Calculated properties

MgInAlTe₄ in I-4 by HSE06 with spin-orbit coupling → overall share of the valence edge's spins on one axis in HSE06 52 %, spin splitting at the conduction edge in HSE06 0.000 meV, linear coefficient of the conduction edge's spin splitting in HSE06 0.11 eV Å, share of Rashba's pattern in the conduction edge's spins in HSE06 0.00 %, share of the conduction edge's spins on one axis in HSE06 50 %, overall share of the conduction edge's spins on one axis in HSE06 50 %